With DFT-r2SCAN, we obtain for the neutral point defect V$_\text{Al}$ in Hf$_{3}$Au$_{2}$CuAl$_{3}$ intermetallic [P31m, trigonal] (27 atoms per supercell) an electronic density of states near the Fermi level (within about 0.4 eV) of 0.411 states/eV per atom.
With r2SCAN+D3(BJ), we obtain for the neutral point defect N$_\text{i}$ in In$_{6}$NP$_{5}$ [Pmm2, orthorhombic] (24 atoms per supercell, pure elements as reference) a formation energy E$_{f}$ of 1.82 eV.